DFT results

Crystal; Symmetry; Case; Functional; Remark; Result
Ta2C; P-3m1; Hf migration by the vacancy mechanism, on Ta's site, paired with a vacancy of Ta, rich limits set by the pure elements or spontaneous vacancies, ignoring other compounds; PBEsol on r²SCAN geometries; "the same calculation in r2SCAN missed its lab check; diffusion in real samples may be far faster"; "activation energy of diffusion with equilibrium vacancies (Ta-rich) 8.89 eV; activation energy of diffusion with equilibrium vacancies (C-rich) 7.89 eV"
clean (2×2)-reconstructed InN(0001) with indium adatoms; -; "reaction N2H4(g) → NH2* + NH2* (dissociative adsorption; NH2 goes to the In rest atom and NH2 to the In adatom) at an adatom and the nearest rest atom (bare In and bare In), A = 1.30 nm² per surface cell"; r²SCAN+rVV10; -; "length of the new N-In bond in the product (shorter of two) 2.20 Å; length of the new N-In bond in the product (longer of two) 2.25 Å"
bare AlN(10-10); -; "C atom (in C2H5Zn; bonded to 3 H and C) of the adsorbed product of the step ZnEt2 → ZnEt* + Et*, coverage 1.08 per nm²"; r²SCAN on r²SCAN+rVV10 geometries; the product may have lower forms; "Bader charge of C (ground state) -0.07 e; Bader charge of C (with the core hole, counting its charge) -1.12 e; adsorbate's gain of Bader electrons with the core hole (which overstates the charge transfer) 0.18"
amorphous indium zinc oxide with an atomic In:Zn ratio of 5:1; -; "O atom (of a hydroxyl; neighbours Zn at 2.18 Å (which has 5 O), In at 2.27 Å (6 O), In at 2.37 Å (6 O); H at 0.970 Å; 0.97 Å from the defect) at interstitial H (charge -1; as a hydroxyl; nearest metals In at 2.4 Å, Zn at 2.5 Å, In at 2.7 Å, In at 2.9 Å and In at 2.9 Å)"; r²SCAN ΔSCF; "a learned potential made the glass; it may ionize in a larger cell; metals trap two of the electrons, and in HSE06 such forms are almost never as stable as charge +1; without the cell's charged background, about 0.2 eV higher per unit of positive charge"; core-level O 1s binding-energy shift (relative to its element's mean in the defect-free film) 1.28 eV
gas-phase dissociation CrCp(OH)⁻ → Cr(OH)⁻ + Cp; -; -; ωB97M-V//ωB97X-D3(BJ); not checked against measurements; dissociation energy at 0 K 3.07 eV
Ga vacancy holding 2 added H near the Al2SiO5-on-GaN(0001) interface; -; in the GaN, 3.5 Å away from interface 1 with Al2SiO5, gallium face (0001); HISS; "one site in one model; the defect moves or rebonds away from this site; includes a wider rearrangement of the stack; not checked against measurements"; binding energy (positive if bound) relative to 2 free H atoms (Fermi level at mid-gap of GaN) 9.11 eV
CH3OH* ⟶ CH2OH* + H* on the Si-terminated ZrSi2(021) surface (c < a < b); -; -; RPBE//rev-vdW-DF2; not checked against measurements; reaction energy (each species adsorbed separately) -0.47 eV
pristine Pt(111); -; "O atom (in Cl3MoO; bonded to Mo) of the adsorbed product of the step MoOCl4 → MoOCl3* + Cl*, surface coverage 0.94 nm⁻²"; r²SCAN+rVV10; "the program warned about the relaxation's electronic state; the product may have lower forms"; "bond length O-Mo 1.66 Å; height above the adsorbate-free surface's top heavy atom 3.1 Å"
polar orthorhombic (Pca21) Hf0.5Zr0.5O2 with Er on 6.25% of the cation sites and compensating vacancies on 1.56% of the O sites; -; (111) film at +2% biaxial strain, one quasi-random Hf15Zr15Er2O63 cell, uniform polarization reversal with oxygen crossing the cation planes, through Pbcm; DFT-LDA; "the same calculation in r2SCAN+rVV10 missed its lab check; real films switch at far lower fields"; "intrinsic coercive field from the path's steepest slope (forward) 20.3 MV/cm; intrinsic coercive field from the path's steepest slope (backward) 18.6 MV/cm"
zinc-blende BN; -; point defect Ir_B; DD-RSH-CAM; -; "zero phonon line (electron capture at charge +1) 3.35 eV; relaxation energy (electron capture at charge +1) 0.47 eV; mean phonon energy (electron capture at charge +1) 139 meV; classical barrier to nonradiative capture (electron capture at charge +1) 4.40 eV; emission peak if radiative (electron capture at charge +1) 2.88 eV; emission width at 300 K (electron capture at charge +1) 0.61 eV"
the reaction RuO(OH)* → RuO* + OH* on Al/Ru-terminated RuAl(110); -; -; optB88-vdW//rev-vdW-DF2; the same calculation in rev-vdW-DF2 missed its lab check; activation barrier from the adsorbed reactant 0.63 eV
α-Al2O3; R-3c, #167; C_O–Mg_Al pair, charge state 0, C1 symmetry; r2SCAN meta-GGA; -; "bond length C-O (at the defect) 1.613 Å; net spin moment 1 μB"
Si2H6 adsorbed on GaN(0001), with OH on three in four of the top Ga atoms and H2O on the rest; -; coverage 0.95 per nm², intact; r²SCAN+rVV10; "not checked against measurements; the slab has an unscreened polarization field; the surface is metastable, as it has a lower form"; adsorption energy (negative if bound) -0.32 eV
cubic NZr; Fm-3m, #225; randomly placed B atoms on N sites, c = 12.0/100 per lattice site, or 24% relative to N sites only; r²SCAN on PBEsol geometries; -; density of states at the Fermi level 0.27 states/(eV atom)
the aqueous cleavage of the Ti-N bond of Ti(OH)3-NHTi(OH)3 (a cluster model of the oxidised surface of a nitride of Ti) by acetic acid; -; 3 further explicit waters, etchant at 1 mol/L, a path on which the metal first binds the new group; ωB97M-V/SMD//B3LYP-D4; "this method missed its lab check; the metal has fewer neighbors than in many solids, so may react far more easily than its film; the metal may hold too few waters; ωB97M-V's barriers on metals are below measured ones; forms with a further bridge, which can be much lower, were left out"; "gas-phase electronic part of the Gibbs energy barrier at 25 °C -26.7 kJ/mol; continuum solvation part of the Gibbs energy barrier at 25 °C 46.9 kJ/mol; zero-point part of the Gibbs energy barrier at 25 °C 1.7 kJ/mol; thermal enthalpy part of the Gibbs energy barrier at 25 °C -3.6 kJ/mol; entropic (-TΔS) part of the Gibbs energy barrier at 25 °C 7.3 kJ/mol"
Rh(CH3)(CO)2 adsorbed on the Rh(100) surface; -; -; rev-vdW-DF2; -; "shortest bond from adsorbate Rh to surface Rh 2.59 Å; shortest bond from adsorbate C to surface Rh 1.98 Å; longest Rh-C bond length within the adsorbate 2.41 Å; longest C-H bond length within the adsorbate 1.15 Å; Rh-H bond length within the adsorbate 1.93 Å; C-O bond length within the adsorbate 1.18 Å"